Simulation summary

Calculations on the γ-line for a rigid shift of 1/3[-12-10] on the (10-10) plane of ZnO (zinc(II) oxide) (P6_3mc, hexagonal) (between atomic planes 0.93 Å apart, between its closer planes) with HSE06 on r2SCAN geometries (remark: not checked against measurements) yield an unstable stacking energy, atoms relaxed only perpendicular to the fault plane of 1620 mJ/m².
With rev-vdW-DF2//r2SCAN+rVV10, we obtain for the reaction OH(surface) + HF(g) → F(surface) + H2O(g) on 4H-SiC(0001) with 1 ML of OH atop Si, after OH-to-F exchange at 1.0 sites per nm² (0.98 nm² cell) (remark: r2SCAN+rVV10 missed its lab check on metals; on the hexagonally stacked one of this polytype's two terraces; the starting surface has a lower form) a mean reaction energy between zero coverage and this coverage of -0.14 eV.
Calculations on copper–ligand bond scission Cu(CH3CH(CH2)CH3)* → Cu* + CH3CH(CH2)CH3* on Al-terminated θ-CuAl2(001) with RPBE//rev-vdW-DF2 (remark: this method puts whole depositions too far uphill; the surface itself rearranges) yield a reaction energy at infinite separation of the adsorbed species of 0.01 eV.
With ωB97X-D3(BJ), we obtain for the vapor-phase conversion of Ru(C6H6) into RuH(SiHCl2)(C6H6) via SiH2Cl2 oxidative addition a Si···H separation in the product after cleavage of this bond of 2.23 Å, a Si–H Mayer bond order in the product (broken bond) of 0.17, a r(Ru–Si) for the bond formed in the product of 2.22 Å, a Mayer bond order of the new Ru-Si bond in the product of 0.98, a r(Ru–H) for the bond formed in the product of 1.61 Å and a Mayer bond order of the new Ru-H bond in the product of 0.76.
Calculations on a H–O defect pair (H_{i}–O_{i}) in InGaZnO4 (IGZO) (P2/m, monoclinic) (with its cations ordered, net spin 1 μB at charge +2 and 0 μB at charge +1, in a metastable form at charge +1) with DD-r2SCAN (remark: the pair isn't bound at some charges; such values missed their lab check) yield an E_rel (q = +1, from the q = +2 geometry) of 1.64 eV.
With ωB97X-D3(BJ), we obtain for the transition-state structure for vapor-phase formation of H2 and Si(NH2)3(SCH2CH3) from CH3CH2SH and SiH(NH2)3 (singlet path; second reactant: a molecular model of a hydride on nitride; surface modeled: silicon nitride) an imaginary frequency ν‡ (absolute value) of 976 cm⁻¹, a d(H–Si) of the additional bond between the reactants of 1.82 Å, a H-Si MBO (additional reactant–reactant bond) of 0.19 and a Hirshfeld charge of the first reactant fragment of -0.11 e.
With optB88-vdW//r2SCAN+rVV10, we obtain for a full inhibitor layer of benzoic acid (bound by PhCOOH + OH* → C7H5O2* + H2O) on amorphous Al2O3 with 7.2 OH per 100 Å² of surface (1.11 nm² cell, 4.5 molecules per nm²) (remark: r2SCAN+rVV10 missed its lab check on layers' densities and losses; one patch of a glass that a learned potential made; the slab has a lower form) a mean energy of reaction per molecule of -0.78 eV and a re-adsorption reaction energy of the least strongly bound molecule of -0.79 eV.
Calculations on the elementary step CCHO* + O* → CCO* + OH* on Ru(10-11) with r2SCAN+rVV10//rev-vdW-DF2 (remark: the same calculation in rev-vdW-DF2 missed its lab check) yield an activation energy E_a (reference: reactants adsorbed separately) of 1.82 eV.
With LAK on r2SCAN geometries, we obtain for an H atom (of a hydroxyl; nearest O at 0.972 and 2.28 Å; its O has Zn at 2.06 Å (which has 4 O), In at 2.28 Å (6 O), In at 2.29 Å (6 O)) at interstitial H (charge +1; as a hydroxyl; nearest metals Zn at 2.5 Å, In at 2.6 Å, In at 2.6 Å, Zn at 2.6 Å and Zn at 2.9 Å) in amorphous In-Zn oxide (In:Zn = 1:1) (remark: such values missed their lab check, which had only other elements; a learned potential made the glass; includes a lasting rearrangement of the glass) a C_Q (e²qQ/h) of ²H of 0.278 MHz and an electric-field-gradient (EFG) asymmetry η of 0.03.
Calculations on the H-transfer step from adsorbed CH2CCHCCH to the Mo(321) surface, CH2CCHCCH* → CHCCHCCH* + H* with RPBE//rev-vdW-DF2 yield an activation energy from the adsorbed reactant of 0.57 eV and a transition-state level on the energy profile, with the gas-phase reactant as zero of -3.91 eV.
Calculations on an adlayer of N(CH3)2 on the Al termination of RuAl(100) (1.07 nm² cell) with rev-vdW-DF2 (remark: not checked against measurements) yield a coverage-dependent average formation energy per adsorbate, θ = 0.9 nm⁻², relative to CH4, NH3 and H2 in the gas phase of 0.83 eV, a coverage-dependent average formation energy per adsorbate, θ = 1.9 nm⁻², relative to CH4, NH3 and H2 in the gas phase of 0.81 eV, a coverage-dependent average formation energy per adsorbate, θ = 2.8 nm⁻², relative to CH4, NH3 and H2 in the gas phase of 0.79 eV, a coverage-dependent average formation energy per adsorbate, θ = 3.7 nm⁻², relative to CH4, NH3 and H2 in the gas phase of 0.88 eV, a coverage-dependent average formation energy per adsorbate, θ = 4.7 nm⁻², relative to CH4, NH3 and H2 in the gas phase of 0.93 eV and a coverage-dependent average formation energy per adsorbate, θ = 5.6 nm⁻², relative to CH4, NH3 and H2 in the gas phase of 1.26 eV.
With r2SCAN on HSE06 geometries, we obtain for a P–F defect pair (P_{N}–F_{i}) in GaN (gallium(III) nitride) (charge 0, spin 1/2, about Cs symmetry, nucleus: N with 4 Ga at 1.93 to 1.98 Å, 3.19 Å from the atom with the most spin) (remark: this charge is never the stable one; in a test radical the isotropic part was over 25% off the all-electron value) an isotropic ¹⁴N hfcc of 16.7 MHz and a ¹⁴N dipolar HFCC A_dip (A∥ = A_iso + 2A_dip) of 5.01 MHz.
Calculations on the transition state for the gas-phase protolysis reaction AlF3 + HCl → AlClF2 + HF (singlet path) with ωB97X-D3(BJ) yield a distance between the Al and F atoms of the bond being broken of 1.78 Å, a Mayer bond order for the Al-F bond being cleaved of 0.72, a distance between the H and Cl atoms of the bond being broken of 1.50 Å, a Mayer bond order for the H-Cl bond being cleaved of 0.55, an Al···Cl separation in the nascent bond of 2.28 Å and a MBO of the forming Al–Cl bond of 0.69.
Calculations on the (210) surface of antipolar orthorhombic (Pbca) HfO2 (long axis a, with water at a chemical potential of -1.5 eV from a free molecule's energy at 0 K, lowest termination found) with r2SCAN+rVV10 (remark: not checked against measurements) yield a surface energy of 2.06 J/m² and a water coverage of 0 H2O per nm².
Calculations on the gas-phase dissociative electron attachment e⁻ + ZnMe(OtBu) → Zn(OtBu) + CH3⁻ with B2GP-PLYP-D3(BJ)//ωB97X-D3(BJ) (remark: not checked against measurements) yield an E_th (thermochemical, 0 K) of 3.20 eV.
With r2SCAN+rVV10, we obtain for La/F co-substituted polar orthorhombic HfO2, La at 3.12% of the cation sublattice and F at 1.56% of the anion sublattice (stress-free, one quasi-random Hf31LaO63F cell) an effective number of nearest neighbors of F of 2.6 and a mean F bond length of 2.199 Å.